{"compound": "Ni5Si(010) surface", "space_group": "Cmmm, orthorhombic", "system": "20.4 Å film", "method": "r²SCAN", "remark": "doubtful", "surface energy [J/m²]": 2.56}
{"compound": "CoFe2Mn2(10-11) surface", "space_group": "R-3m, rhombohedral", "system": "6.3 Å film", "method": "MACE-MPA-0 (machine-learned potential)", "surface energy [J/m²]": 2.89}
{"compound": "BiLuO4(001) surface", "space_group": "P2/c, monoclinic", "system": "8.1 Å film", "method": "r²SCAN", "remark": "doubtful: it includes the strain energy of another functional's geometry", "surface energy [J/m²]": 1.19}
{"compound": "SnPb3S4(010) surface", "space_group": "P21/m, monoclinic", "system": "4.1 Å film", "method": "LDA", "remark": "doubtful: it includes the strain energy of another functional's geometry", "surface energy [J/m²]": 0.33}
{"compound": "NiBaO2(100) surface", "space_group": "Cmcm, orthorhombic", "system": "5.6 Å film", "method": "GAM", "remark": "doubtful: it includes the strain energy of another functional's geometry", "surface energy [J/m²]": 0.95}
{"compound": "Pt5Ni", "space_group": "P-62m", "system": "(10-10) surface, 8.1 Å film", "method": "HISS", "remark": "doubtful: it includes the strain energy of another functional's geometry", "surface energy [J/m²]": 1.87}
{"compound": "Ca2SrTe3(001) surface", "space_group": "Immm, orthorhombic", "system": "6.8 Å film", "method": "LDA", "surface energy [J/m²]": 0.85}
{"compound": "Pt3Si(110) surface", "space_group": "C2/m, monoclinic", "system": "4.5 Å film", "method": "HSE", "remark": "doubtful: it includes the strain energy of another functional's geometry", "surface energy [J/m²]": 1.52}